Calculated properties

Within ωB97M-V/SMD//B3LYP-D4 with no outer waters, the water-solvated [ReO3(HO2)(H2O2)(H2O)] complex (distorted octahedral, singlet, ligand bound by 1 O and 1 OH, protonated at O ×2 and coordinated O; ligand, in any protonation state: peroxide) is found to have a Wiberg bond order from Re to the ligand's O of 0.53, a Wiberg bond order from Re to the ligand's OH of 0.14, a lowest Wiberg bond order from Re to oxo of 1.49, a highest Wiberg bond order from Re to oxo of 1.57 and a Wiberg bond order from Re to water of 0.22.